Calculated properties

Compound & Space group & Case & Functional & Result \\
\hline
A15 V$_3$Ir & Pm$\bar{3}$n & (110)-oriented surface, top layer V, then V and Ir and, on the other side, top layer V, then Ir & r²SCAN & mean surface energy γ 3.38 J/m2; average isotropic surface stress (positive = tensile) 1.8 N/m \\
rubidium cadmium trichloride & Pnma & V$_{\mathrm{Cl}}$ center, 4c site (0.33, 0.25, 0.5), most favorable growth conditions for this defect & r2SCAN+rVV10 with HSE06 band edges & ΔH$_f$ (E$_F$ = E$_{VBM}$ + E$_g$/2) 0.27 eV \\
MgHgSn$_2$P$_4$ & I$\bar{4}$ & Sb$_{\mathrm{Sn}}$ center, Wyckoff position 2d (0, 0.5, 0.75), growth conditions most favorable for the defect & r2SCAN+rVV10 with HSE06 band edges & ΔH$_f$ (E$_F$ = E$_{VBM}$ + E$_g$/2) 0.94 eV \\
CePt$_2$B & P6$_2$22 & (10$\bar{1}$0)-oriented surface, top layer a half-occupied layer of Pt, then CeB and, on the other side, top layer a half-occupied layer of Pt, then Pt & r²SCAN & mean surface energy γ 1.49 J/m2; average isotropic surface stress (positive = tensile) 1.1 N/m \\
V$_4$MoFe & P4/mmm & (001)-oriented surface, top layer Fe, then V & r²SCAN & work function 4.03 eV \\
SnSbBS$_4$ & P2$_1$ & (10$\bar{1}$)-oriented surface, top layer Sn, then S & r2SCAN+rVV10 & shift of the outer Sn atoms toward the vacuum, relative to the slab midplane -0.05 angstrom \\
GaAl$_3$As$_4$ & P$\bar{4}$3m & H$_{\mathrm{i}}$ center & DD-RSH-CAM & (−/+) thermodynamic transition level above the valence band edge 1.21 eV; (−/+) thermodynamic transition level below the conduction band edge 0.90 eV \\
delta-Ni$_2$Al$_3$ & P$\bar{3}$m1 & (10$\bar{1}$0)-oriented surface, top layer NiAl, then NiAl & r²SCAN & work function 4.37 eV \\